Calculated properties

Within PBEsol, MnVZrSc (No. 47) (shear strain of +2.25% between the [100] and [010] directions) (remark: not the ground state) is found to have a DOS within ~0.2 eV of E_F of 1.404 states/eV per atom, an average Fermi velocity of 2.358 10⁵ m/s, a spin polarisation near the Fermi level of -33.53 %, a maximum atom-resolved spin moment of 1.733 μ_B, a strain energy of 0.951 meV atom⁻¹ and a shearing stress of 0.850 GPa.